DFT results

NiCp2 adsorbed on Ni-terminated δ-Ni2Si(100) (axes b < a < c) | rev-vdW-DF2 | shortest adsorbate-to-substrate C–Ni bond distance 2.08 Å | longest Ni–C bond in the adsorbed species 2.16 Å | r_max(C–C), adsorbate-internal bonds 1.48 Å
bare Co(0001), reacted BuSH (split into C4H9S (on Co) and H (on Co)), coverage 1.19 per nm² | r2SCAN on r2SCAN+rVV10 geometries (remark: other products may be lower) | work function after adsorption 4.00 eV
Si(100) 2×1 with both atoms of every dimer bearing one F, etch step F2(g) → F (on a further Si and a further Si) + F (on a further Si), with the surface's Si-Si parted (the first reaction of F2 near the Ge-Si back bond of (*Si)GeF3; once the site has reacted with 2 F2; Ge in place of the reacting Si atom), 1.18 nm² slab cell | transition-state theory on rev-vdW-DF2//r2SCAN+rVV10 (remark: r2SCAN+rVV10 missed its lab check on barriers; another bond may react more easily; the saddle may be that of another motion) | log10 of the reaction rate per free site (s⁻¹) from the gas at 1 Torr and 25 °C 3.1 | log10 of the reaction rate per free site (s⁻¹) from the gas at 1 Torr and 250 °C 3.1 | log10 of the reaction rate per free site (s⁻¹) from the gas at 1 Torr and 600 °C 3.3 | log10 of the rate constant (s⁻¹) from the adsorbed state at 25 °C 11.0
P at the Σ3 (110) twist grain boundary in bcc Mo, substituting for Mo, 2.37 solute atoms per nm² | LAK + Landauer transport (remark: the same calculation in r2SCAN missed its lab check on pure metals' clean boundaries; the solute changed the boundary's structure; may not be converged) | solute-induced increase in specific grain boundary resistance 0.196 fΩ m² | area-normalized resistance 0.988 fΩ m² | mean electron reflectivity 52.3 % | Landauer conductance divided by cross-sectional area 0.5299 ×10¹⁵ S/m²
SF6 on α-quartz SiO2(0001) with 9.7 geminal silanols per nm², molecular adsorption, coverage 0.70 nm⁻² | RPBE-D3//r2SCAN+rVV10 (remark: the same calculation in r2SCAN+rVV10 missed its lab check) | ΔE_ads (negative means binding) -0.16 eV
one Ni atom on a free-standing 1H-MoSe2 monolayer with a top-bottom Se vacancy pair at the closest possible separation | HSE06+rVV10 on r2SCAN+rVV10 geometries (remark: the same calculation in r2SCAN+rVV10 missed its lab check; the top is a crossing of two electronic states) | saddle-point energy for permeation relative to the free atom -1.62 eV | transition-state energy for passing through the sheet, relative to an adatom on the pristine sheet 0.35 eV
chlorinated m-HfO2(-111) with 9.2 Cl/nm², ligand transfer Cl* + Hhfac → hfac* + HCl, which hands hfac to a top Hf atom (originally bonded to 4 O and 3 Cl), 1.31 nm² slab cell | HSE06-D3(BJ)//r2SCAN+rVV10 (remark: not checked against measurements; includes the strain of a crowded layer) | ΔE_ads before reaction (negative if bound) -0.53 eV
fluorinated monoclinic ZrO2(-111) surface at a F coverage of 18.0 nm⁻², reaction Zr(HCOO)3* + F* → Zr vacancy + ZrF(HCOO)3(g) at a top Zr atom (originally bonded to already come out onto the surface, 6.4 Å from its site, and has 6 F), on a reconstructed surface, cell area 1.33 nm² | HSE06-D3(BJ)//r2SCAN+rVV10 (remark: not checked against measurements; includes a rearrangement of the surface; the surface has many rebuilt forms, and lower ones may exist; the surface is metastable, as it has a lower form) | E_des(etch product) 3.71 eV
gaseous GeO, name: germanium monoxide | binary-encounter-Bethe (BEB) theory on Hartree-Fock orbitals with an ωB97M-V threshold (remark: not checked against measurements) | total cross section for ionization by electron impact at 12 eV 0.0920 Å² | total cross section for ionization by electron impact at 15 eV 0.788 Å² | total cross section for ionization by electron impact at 20 eV 1.89 Å² | total cross section for ionization by electron impact at 30 eV 3.36 Å² | total cross section for ionization by electron impact at 50 eV 4.49 Å² | total cross section for ionization by electron impact at 70 eV 4.73 Å²
adsorbed F atom (F_ad) on free-standing monolayer 1T-HfS2 | r2SCAN+rVV10 | stable charge state at midgap Fermi level -1 e
an isolated pair of neutral B and In atoms, lowest electronic state found, classical scattering by the repulsive part of the potential, by centre-of-mass energy | scalar-relativistic r2SCAN (remark: not checked against measurements) | σ_m at 100 eV 2.56 Å² | σ_m at 300 eV 1.44 Å² | σ_m at 1000 eV 0.672 Å² | σ_m at 3000 eV 0.285 Å²
amorphous In-Ga-Zn-O (In:Ga:Zn = 2:1:3), In atom (bonded to 5 O; to 4 O without the defect; 3.79 Å from the defect) at interstitial H (charge -1; as H on metal; nearest metals Zn at 1.6 Å, Zn at 1.9 Å, Zn at 2.8 Å, Zn at 3.0 Å and In at 3.1 Å) | HSE06 on r2SCAN geometries (remark: such values missed their lab check, which had only other elements; a learned potential made the glass; the structure isn't a minimum in HSE06; usually not the lowest form at this charge) | C_Q (e²qQ/h) of ¹¹⁵In 150 MHz
w-InN, Mg(i) center | DFT-HSE06 (remark: a further charge may be stable; a lower state may be missing; this method missed its lab check) | highest stable charge state 2 e | lower end of the stable charge-state range 0.00 e
Ti(OMe)4 adsorbed on a free monolayer of MoS2, coverage 0.72 per nm², intact | r2SCAN+rVV10 | slab deformation energy 0.00 eV | E(adsorbate in adsorbed geometry) − E(relaxed free adsorbate) 0.06 eV | adsorbate-surface interaction energy E_int at the adsorbed geometry -0.69 eV | nonlocal dispersion contribution to the adsorption energy -0.48 eV
electron-attachment-induced fragmentation of vapor-phase RuOF3 into RuF3⁻ and neutral O | r2SCAN-D4//ωB97X-D3(BJ) (remark: not checked against measurements) | thermodynamic threshold (T = 0 K) 1.79 eV
decomposition of surface-bound Ru(CH3C(O)CHC(CH2)O) to adsorbed Ru and adsorbed CH3C(O)CHC(CH2)O on ruthenium (0001) | r2SCAN+rVV10//rev-vdW-DF2 (remark: this method puts whole depositions too far uphill) | energy of reaction with all species adsorbed separately -0.10 eV
isolated Ga⁰–Au⁰ atom pair, lowest electronic state obtained, classical binary collision, repulsive part of the potential only, gallium on gold at rest, incident energy in the lab frame | scalar-relativistic r2SCAN (remark: not checked against measurements) | nuclear stopping cross section at 135 eV 246 eV Å² | nuclear stopping cross section at 406 eV 480 eV Å² | nuclear stopping cross section at 1354 eV 901 eV Å² | nuclear stopping cross section at 4062 eV 1510 eV Å²
a shorted capacitor of wurtzite AlN (0001) between MoSi2(110) electrodes, 8 cation planes thick, tetragonal MoSi2 strained to fit the film, abrupt single-domain model | r2SCAN+rVV10 (remark: not checked against measurements) | minor principal strain imposed on the electrode to fit the film (positive in tension) 2.8 % | upper principal value of the electrode's lattice-mismatch strain when fitted to the film (positive if stretched) 3.1 %
the gas-phase dissociative ionization e⁻ + TiCp(NH2)3 → Ti(NH2)3⁺ + Cp + 2 e⁻ | PBE0-D3(BJ)//ωB97X-D3(BJ) (remark: not checked against measurements) | thermodynamic threshold (T = 0 K) 9.57 eV
H2S on the fluorinated (111) surface of bixbyite Y2O3 carrying 3.1 bridging F atoms per nm², molecular adsorption, coverage 0.52 nm⁻² | r2SCAN+rVV10 (remark: at best metastable, as a reacted form is lower in r2SCAN+rVV10) | net Bader charge of the adsorbate 0.00 e | change in vacuum level on adsorption 0.07 eV
amorphous Al2O3 with 7.2 OH/nm², reaction [C6H6N]* + MoO2Cl2 → Cl* + [C6H6N]MoO2Cl at a full inhibitor layer of aniline (bound by aniline + OH* → C6H6N* + H2O; 4.5 per nm²), in-plane cell area 1.11 nm² | HSE06-D3(BJ)//r2SCAN+rVV10 (remark: not checked against measurements; from a constrained structure, not a true saddle; one patch of a glass that a learned potential made; the constraint may raise the top; the slab has a lower form) | transition-state energy relative to the separated reactants 1.01 eV | E_a from the adsorbed state 1.39 eV
missing O atom near the interface of amorphous HfO2 with amorphous In3GaZn2O8, 0.5 Å into the amorphous In3GaZn2O8 from interface 2, total charge 0, reaction: the O vacancy + H2 → 2 H on its cations | HISS + transition-state theory with a kT/h prefactor (remark: one path at one site in one model; may include a change elsewhere in the stack; a lower spin state wasn't relaxed; not checked against measurements) | base-10 logarithm of the reverse rate constant (s⁻¹) including zero-point energy at 125 °C -7.6 | base-10 logarithm of the reverse rate constant (s⁻¹) including zero-point energy at 400 °C 1.0
gaseous TaEtCl⁻, triplet, anion of: chloro(ethyl)tantalum | ωB97M-V//ωB97X-D3(BJ) (remark: the singlet is spin-contaminated, so the true gap is probably about twice this; a ground state's spin is unsure) | ΔE(triplet → singlet) excluding zero-point energy 0.22 eV
reaction Al(CH3)* → Al* + CH3* on Al-terminated Al3Ta(110) | harmonic transition-state theory on rev-vdW-DF2 (remark: this method missed its lab check on barriers) | log10 k_f(200 °C) in s⁻¹ 6.1 | log10 k_f(300 °C) in s⁻¹ 7.0 | log10 k_f(400 °C) in s⁻¹ 7.7 | log10 of the reverse rate coefficient in s⁻¹ per surface site at 300 °C, for unit coverages of the reacting species 6.6
amorphous SiO2 with one added Zn atom, q = 0, ensemble mean over amorphous models, lowest-energy site in each | HSE06 on r2SCAN geometries (remark: not checked against measurements; a learned potential made the glass) | formation energy with μ_Zn set to the energy of an isolated Zn atom 0.09 eV
InGaZnO4 in the amorphous phase, O vacancy (charge +1; the missing O was bonded to 1 Ga and 3 Zn; nearest metals Zn at 1.8 Å, Zn at 1.9 Å, Zn at 2.6 Å, Ga at 3.0 Å and In at 3.4 Å) | DFT-r2SCAN (remark: not checked against measurements; a learned potential made the glass; this form is never the stable one in HSE06) | standard deviation of the full EPR spectrum due to In, Ga and H hyperfine splittings 11.5 mT | standard deviation of the full EPR spectrum due to In, Ga and H hyperfine splittings excluding the largest-contributing nucleus 9.4 mT | effective fraction of the ~170-atom cell over which the spin is delocalised (participation ratio) 0.048
a free-standing (-101) film of 8 cation layers cut from monoclinic (P21/c) ZrO2, at -1.5% biaxial strain, bare | one-shot HSE06 on r2SCAN+rVV10 orbitals and geometries (remark: not checked against measurements; the k-mesh can miss a band edge) | electron affinity (EA) based on the bulk conduction band edge, averaged over the top and bottom surfaces 2.29 eV
NbN (P-6m2, No. 187), Al diffusing by the vacancy mechanism, substituting for Nb, as a complex with a vacant Nb site | RPBE on r2SCAN geometries (remark: not checked against measurements) | solute–vacancy binding energy (positive = attractive) 0.56 eV
pseudomorphic Au on Rh(100), 1 monolayer | r2SCAN+rVV10 | work function, φ 5.27 eV | shortest interfacial bond length to substrate Rh 2.85 Å | Bader atomic charge averaged over the first layer -0.11 e | layer-resolved Hirshfeld spin moment per atom of the top layer, absolute value 0.00 Bohr magnetons | E_d − E_F of the surface layer -3.74 eV
gas-phase reaction SnMe3(NH2) → SnMe3 + NH2 | a collision-limit estimate on ωB97M(2)//PBE0-D3(BJ) (remark: not checked against measurements) | common logarithm of an upper bound on the high-pressure-limit rate constant in s⁻¹ at 200 °C -18.7 | common logarithm of an upper bound on the high-pressure-limit rate constant in s⁻¹ at 300 °C -12.4 | common logarithm of an upper bound on the high-pressure-limit rate constant in s⁻¹ at 400 °C -7.9
reaction Ta(HF)N* → TaN* + HF* on N-terminated ε-TaN(10-11) | rev-vdW-DF2 (remark: this method missed its lab check; a reactant or product has no intact minimum) | transition-state energy relative to the adsorbed reactant 0.34 eV
In-Ga-O in the amorphous phase (In:Ga at. ratio 1:1), O atom (bonded to 2 In and 1 Ga; to 3 In and 1 Ga without the defect; 2.87 Å from the defect) at an O vacancy holding one H (charge -1; as H on metal; the missing O was bonded to 1 In and 2 Ga; nearest metals In at 1.5 Å, Ga at 1.7 Å, Ga at 2.7 Å, Ga at 3.5 Å and In at 3.7 Å) | LAK on r2SCAN geometries (remark: such values missed their lab check; a learned potential made the glass; metals trap two of the electrons, and in HSE06 such forms are almost never as stable as charge +1) | C_Q(¹⁷O) 3.92 MHz